Computed values

formula, symmetry, method, remark, total magnetic moment per atom [Bohr magnetons per atom]
tin vanadium oxide Sn₂VO₅, "C2/m, No. 12", r2SCAN+U+rVV10, the magnetic order is undecided, 0.30
iron bromide FeBr₃, "R3̄c, No. 167", r2SCAN+U+rVV10, -, 0.00
copper zinc oxide CuZn₃O₃, "Cmc2₁, No. 36", r²SCAN, -, 0.00
platinum indium selenide PtIn₂Se₅, "I4₁, No. 80", r2SCAN+rVV10, -, 0.00
GaTi2SiN5, I41/amd, r²SCAN, -, 0.00
beta1-Ni₃Si, -, r²SCAN, -, 0.00
N₃S₂SeTa₃, "C2/m, No. 12", B3LYP, -, 0.00
CoAl2, Fddd, r²SCAN, -, 0.00
Ca₂SiSnTe₆, "I4̄2m, No. 121", r²SCAN, -, 0.00
hafnium zirconium carbide HfZr₂C, "R3̄m, No. 166", r²SCAN, -, 0.00
scandium aluminum phosphide ScAlP₂, "P3m1, No. 156", r2SCAN+rVV10, -, 0.00
gold tin carbide Au₇Sn₂C, "P3̄1m, No. 162", r²SCAN, -, 0.00
K2Ti5Se8, P2/m, r²SCAN, the magnetic order is undecided, 0.26
LaAuS, C2/m, r2SCAN+rVV10, the magnetic order is undecided, 0.02
La3RuIn, Pnma, r²SCAN, -, 0.00
CrGaGeS₅, "P1̄, No. 2", r2SCAN+rVV10, -, 0.00
Sc2NbO5, C2/m, r²SCAN, -, 0.12
barium copper telluride Ba₂CuTe₃, "P1̄, No. 2", r²SCAN, -, 0.00
MgCu₂Ag intermetallic, "Fm3̄m, No. 225", r²SCAN, -, 0.00
barium chromium molybdenum telluride BaCrMoTe₄, "P1̄, No. 2", r²SCAN, -, 0.00
CoTiN, P4/nmm, GGA-PBEsol, the magnetic order is undecided, 0.52
strontium molybdenum oxide Sr₂MoO₅, "P2₁/c, No. 14", r2SCAN+rVV10, -, 0.00
molybdenum nickel arsenide MoNi₃As₃, "Pbam, No. 55", r2SCAN+rVV10, -, 0.00
yttrium chromium oxide Y₂CrO₆, "P1̄, No. 2", r²SCAN, -, 0.00